First-principles data

DFT-r2SCAN predicts that wurtzite-structure GaN containing 4.17 at.% lithium and 8.33 at.% zirconium relative to total cations (zero stress, single Ga42Zr4Li2N48 SQS, lowest-energy unconstrained switching path found, 48 f.u. reversed) (remark: not checked against measurements) has an energy barrier to polarisation reversal, ΔEb of 89.1 meV per formula unit.
DFT-r2SCAN predicts that Pca2₁ HfO2 with In on 6.25% and Nb on 6.25% of the cation sites (zero external stress, single Hf28In2Nb2O64 SQS cell, concerted ferroelectric switching by O migration across the cation layers via Pbcm) (remark: not checked against measurements) has an energy barrier to polarisation reversal, ΔEb of 170.2 meV per formula unit, a ΔE between final and initial polarization states, E_final − E_initial, with dopants kept on their original sites of 1.5 meV per formula unit and a Ps = ΔP/2 along the c axis of 69.5 μC cm⁻².
DFT-r2SCAN gives wurtzite GaN with 33.3% Yb on the cation sublattice (zero stress, single Ga32Yb16N48 SQS, lowest-energy unconstrained switching path found, 48 f.u. reversed) (remark: not checked against measurements) an energy barrier to polarisation reversal, ΔEb of 63.3 meV per formula unit.
r2SCAN+rVV10 predicts that Pca2₁ HfO2 (stress-free, uniform polarization reversal with the polar and spacer layers swapping roles) (remark: not checked against measurements; another path to the same state is lower) has an energy barrier to polarisation reversal, ΔEb of 92.8 meV per formula unit.
r2SCAN+rVV10 gives polar orthorhombic (Pca21) ZrO2 with Y on 6.25% of the cation sites and compensating vacancies on 1.56% of the O sites ((111) film at +2% biaxial strain, one quasi-random Zr30Y2O63 cell, uniform polarization reversal through the tetragonal structure) (remark: not checked against measurements; the tetragonal structure is distorted) an energy barrier to polarisation reversal, ΔEb of 21.2 meV per formula unit, a ΔE between final and initial polarization states, E_final − E_initial, with dopants kept on their original sites of 11.4 meV per formula unit, a Ps = ΔP/2 along the c axis of 41.9 μC cm⁻² and a Ps along the film normal of 23.8 μC cm⁻².
r2SCAN+rVV10 predicts that wurtzite-structure ZnO containing 25 at.% sodium and 25 at.% gallium relative to total cations (stress-free, single Zn24Na12Ga12O48 special quasirandom structure, collective polarization reversal through the hexagonal-BN-like intermediate) (remark: not checked against measurements) has an energy barrier to polarisation reversal, ΔEb of 51.0 meV per formula unit, a ΔE between final and initial polarization states, E_final − E_initial, with dopants kept on their original sites of -3.4 meV per formula unit and a Ps = ΔP/2 along the c axis of 78.5 μC cm⁻².
DFT-PBEsol gives polar orthorhombic (Pca21) ZrO2 with Sr on 3.12% of the cation sites and compensating vacancies on 1.56% of the O sites (-1% biaxially strained (111) film, disorder represented by a single Zr31SrO63 SQS, concerted polarization flip, polar and spacer layers exchanging roles) (remark: not checked against measurements) an energy barrier to polarisation reversal, ΔEb of 43.6 meV per formula unit, a ΔE between final and initial polarization states, E_final − E_initial, with dopants kept on their original sites of 26.3 meV per formula unit and a Ps = ΔP/2 along the c axis of 51.0 μC cm⁻².
r2SCAN+rVV10 gives polar orthorhombic (Pca21) Hf0.5Zr0.5O2 with Mg on 3.12% of the cation sites and compensating vacancies on 1.56% of the O sites (-2% biaxially strained (111) film, disorder represented by a single Zr16Hf15MgO63 SQS, concerted polarization flip, polar and spacer layers exchanging roles) (remark: not checked against measurements) an energy barrier to polarisation reversal, ΔEb of 48.3 meV per formula unit, a ΔE between final and initial polarization states, E_final − E_initial, with dopants kept on their original sites of 25.3 meV per formula unit, a Ps = ΔP/2 along the c axis of 53.7 μC cm⁻² and a Ps along the film normal of 32.0 μC cm⁻².
HSE06 on r2SCAN+rVV10 geometries gives polar orthorhombic (Pca21) HfO2 with Ca on 3.12% of the cation sites and compensating vacancies on 1.56% of the O sites (+1% biaxially strained (111) film, disorder represented by a single Hf31CaO63 SQS, concerted polarization flip, polar and spacer layers exchanging roles) (remark: not checked against measurements; may be too low, as this method's own top may lie elsewhere; another path to the same state is lower) an energy barrier to polarisation reversal, ΔEb of 48.0 meV per formula unit.
DFT-r2SCAN gives polar orthorhombic (Pca21) ZrO2 with Sc on 6.25% of the cation sites and compensating vacancies on 1.56% of the O sites (zero stress, single Zr30Sc2O63 SQS, lowest-energy unconstrained switching path found, 32 f.u. reversed) (remark: not checked against measurements; its saddle is one of uniform reversal) an energy barrier to polarisation reversal, ΔEb of 28.6 meV per formula unit.
DFT-PBEsol gives Ge-doped polar orthorhombic (Pca2_1) ZrO2 with Ge on 6.25% of the cation sites and uncompensated vacancies on 1.56% of the O sites (fully relaxed at zero stress, one Zr30Ge2O63 special quasirandom structure, uniform switching path that exchanges the polar and spacer layers) (remark: not checked against measurements) an energy barrier to polarisation reversal, ΔEb of 32.2 meV per formula unit, a ΔE between final and initial polarization states, E_final − E_initial, with dopants kept on their original sites of 19.5 meV per formula unit and a Ps = ΔP/2 along the c axis of 45.1 μC cm⁻².
r2SCAN+rVV10 predicts that the polar o-phase of Hf0.5Zr0.5O2 (space group Pca2_1) doped with Nb at 12.5% of cation sites and charge-balanced by vacancies on 3.12% of cation sites (zero stress, single Zr14Hf13Nb4O64 SQS, homogeneous polarization switching via the tetragonal phase) (remark: not checked against measurements; the tetragonal structure is no minimum here, so the path may pass by others) has an energy barrier to polarisation reversal, ΔEb of 57.0 meV per formula unit, a ΔE between final and initial polarization states, E_final − E_initial, with dopants kept on their original sites of 5.4 meV per formula unit and a Ps = ΔP/2 along the c axis of 55.2 μC cm⁻².
r2SCAN+rVV10 gives polar orthorhombic (Pca21) HfO2 with Y on 6.25% of the cation sites, compensating vacancies on 1.56% of the O sites and uncompensated vacancies on 1.56% of the O sites (stress-free, one quasi-random Hf30Y2O62 cell, uniform polarization reversal with the polar and spacer layers swapping roles) (remark: not checked against measurements) an energy barrier to polarisation reversal, ΔEb of 64.6 meV per formula unit, a ΔE between final and initial polarization states, E_final − E_initial, with dopants kept on their original sites of 9.8 meV per formula unit and a Ps = ΔP/2 along the c axis of 52.7 μC cm⁻².
DFT-PBEsol gives wurtzite ZnO with Mg on 66.7% of the cation sites ((0001) film at +1% biaxial strain, one quasi-random Mg32Zn16O48 cell, lowest unconstrained path found for polarization reversal in 48 formula units) (remark: not checked against measurements) an energy barrier to polarisation reversal, ΔEb of 48.3 meV per formula unit.
DFT-PBEsol gives HfO2 (polar orthorhombic, No. 29) doped with Sc on 12.5% of cation sites and F on 6.25% of anion sites (fully relaxed at zero stress, one Hf28Sc4O60F4 special quasirandom structure, uniform switching path that exchanges the polar and spacer layers) (remark: not checked against measurements; another path to the same state is lower) an energy barrier to polarisation reversal, ΔEb of 108.2 meV per formula unit.
DFT-PBEsol gives polar orthorhombic (Pca2_1) Hf0.5Zr0.5O2, Gd on 6.25% of cation sites, Ge on 3.12% of cation sites, compensating O vacancies on 1.56% of O sites (zero stress, single Zr15Hf14Gd2GeO63 SQS, lowest-energy unconstrained switching path found, 32 f.u. reversed) (remark: not checked against measurements) an energy barrier to polarisation reversal, ΔEb of 27.6 meV per formula unit.
DFT-r2SCAN gives wurtzite Al0.75Sc0.25N with La on 2.08% of the cation sites (stress-free, one quasi-random Al35Sc12LaN48 cell, uniform polarization reversal through the layered hexagonal structure) (remark: not checked against measurements) an energy barrier to polarisation reversal, ΔEb of 152.7 meV per formula unit, a ΔE between final and initial polarization states, E_final − E_initial, with dopants kept on their original sites of 12.3 meV per formula unit and a Ps = ΔP/2 along the c axis of 116.9 μC cm⁻².
HSE06 on r2SCAN+rVV10 geometries predicts that polar orthorhombic (Pca21) HfO2 with Ce on 6.25% of the cation sites (-1% biaxially strained (001) film, disorder represented by a single Hf30Ce2O64 SQS, concerted polarization flip via Pbcm as the oxygens pass between cations from one side of their plane to the other) (remark: not checked against measurements) has an energy barrier to polarisation reversal, ΔEb of 182.0 meV per formula unit.
DFT-r2SCAN predicts that wurtzite Al0.67Sc0.33N with 8.33% Y on the cation sublattice ((0001) epitaxial film, biaxial strain of +3%, alloy modelled by one Al28Sc16Y4N48 SQS, spatially uniform P reversal passing through hexagonal BN-like layers) (remark: not checked against measurements) has an energy barrier to polarisation reversal, ΔEb of 86.1 meV per formula unit and a ΔE between final and initial polarization states, E_final − E_initial, with dopants kept on their original sites of 2.7 meV per formula unit.
DFT (LDA) predicts that wurtzite AlN with 33.3% In on the cation sublattice ((0001) epitaxial film, biaxial strain of +1%, alloy modelled by one Al32In16N48 SQS, spatially uniform P reversal passing through hexagonal BN-like layers) (remark: not checked against measurements) has an energy barrier to polarisation reversal, ΔEb of 444.7 meV per formula unit, a ΔE between final and initial polarization states, E_final − E_initial, with dopants kept on their original sites of -0.2 meV per formula unit and a Ps = ΔP/2 along the c axis of 123.1 μC cm⁻².
DFT (LDA) gives polar orthorhombic (Pca2_1) ZrO2, La on 3.12% of cation sites, Al on 3.12% of cation sites, compensating O vacancies on 1.56% of O sites (zero external stress, single Zr30LaAlO63 SQS cell, concerted ferroelectric switching by O migration across the cation layers via Pbcm) (remark: not checked against measurements) an energy barrier to polarisation reversal, ΔEb of 121.3 meV per formula unit, a ΔE between final and initial polarization states, E_final − E_initial, with dopants kept on their original sites of 0.4 meV per formula unit and a Ps = ΔP/2 along the c axis of 67.0 μC cm⁻².
DFT (LDA) predicts that polar orthorhombic (Pca21) ZrO2 with Gd on 6.25% of the cation sites and compensating vacancies on 1.56% of the O sites ((111) film at +1% biaxial strain, one quasi-random Zr30Gd2O63 cell, uniform polarization reversal through the tetragonal structure) (remark: not checked against measurements; the tetragonal structure is distorted) has an energy barrier to polarisation reversal, ΔEb of 23.2 meV per formula unit, a ΔE between final and initial polarization states, E_final − E_initial, with dopants kept on their original sites of 12.0 meV per formula unit and a Ps = ΔP/2 along the c axis of 47.5 μC cm⁻².
DFT (LDA) gives wurtzite-structure GaN ((0001) layer, +3% biaxial strain, lowest polarization-inversion path found with no constraint on the path, 48 formula units) (remark: not checked against measurements) an energy barrier to polarisation reversal, ΔEb of 107.8 meV per formula unit.
DFT-r2SCAN gives polar orthorhombic (Pca21) HfO2 with Mn on 3.12% of the cation sites and compensating vacancies on 1.56% of the O sites (fully relaxed at zero stress, one Hf31MnO63 special quasirandom structure, uniform switching path that exchanges the polar and spacer layers) (remark: not checked against measurements; another path to the same state is lower) an energy barrier to polarisation reversal, ΔEb of 74.2 meV per formula unit.